Simulation summary

r²SCAN+rVV10 run on SiCl₄ on clean Co(0001), non-dissociative adsorption, θ = 1.19 nm⁻² (remark: at best metastable, as a reacted form is lower in r2SCAN+rVV10) finished: minimum nonbonded Cl(ads)···Co(surf) distance = 3.19 Å, largest change in d(Si–Cl) from the free to the adsorbed molecule = 0.005 Å